Calculated properties

HfO2 (Pca21), C migration by the vacancy mechanism, polar orthorhombic, on O's site, paired with a vacancy of O, charge 0 by r2SCAN -> energy barrier for migration along [0 0 1] 1.52 eV, energy of the highest-lying transition state in which the impurity atom moves 1.46 eV, diffusion barrier in the (0 1 0) plane (upper limit) 1.90 eV, upper bound on the 3D migration barrier 2.04 eV
Ca$_{5}$O$_{6}$V (C2/m, #12), (131) slab, Ca5O6V-terminated, with Ca5O6V beneath, from the bulk band edges by r2SCAN+U -> EA -0.13 eV
O$_{6}$PdSr$_{3}$Zn (R$\bar{3}$c, #167), palladium-site vacancy, at the defect's most favorable μ limit by r2SCAN with HSE06 band edges (remark: further charges may be stable) -> charge-state +2 formation energy (E$_{F}$ at the VB maximum) 4.34 eV, charge-state +1 formation energy (E$_{F}$ at the VB maximum) 4.20 eV, charge-state 0 formation energy (E$_{F}$ at the VB maximum) 5.33 eV, charge-state -1 formation energy (E$_{F}$ at the VB maximum) 7.15 eV, charge-state -2 formation energy (E$_{F}$ at the VB maximum) 8.17 eV, charge-state -4 formation energy (E$_{F}$ at the VB maximum) 11.63 eV
BiCu$_{3}$S$_{4}$ (I$\bar{4}$2m, #121), (001) slab, terminated by half a plane of Cu, with 2 S beneath by r2SCAN -> γ$_{surf}$ 0.50 J/m^2
ullmannite-type IrSbSe, fluorine substituting for selenium by r2SCAN with HSE06 band edges (remark: further charges may be stable) -> (+1/0) level relative to the valence band maximum 1.46 eV, donor ionization energy (+1/0) 0.45 eV, acceptor ionization energy (0/−1) 1.66 eV, (0/−1) level's depth below the conduction band minimum 0.24 eV
BBiNi$_{2}$O$_{10}$P$_{2}$ (P2$_{1}$/m, #11) by r2SCAN+U -> heat of formation -2.13 eV atom⁻¹
wurtzite gallium(III) nitride, complex of aluminum substituting for gallium and iron substituting for gallium by r2SCAN -> association energy for Al$_{Ga}^{0}$ + Fe$_{Ga}^{0}$ ⇌ (Al$_{Ga}$-Fe$_{Ga}$)$^{0}$ (positive means attraction) 0.01 eV, association energy for Al$_{Ga}^{0}$ + Fe$_{Ga}^{-1}$ ⇌ (Al$_{Ga}$-Fe$_{Ga}$)$^{-1}$ (positive means attraction) 0.03 eV
Cd2GeP4 (Pnma), interstitial H, in the growth that favours it most by r2SCAN with HSE06 band edges -> defect formation energy at mid-gap 1.33 eV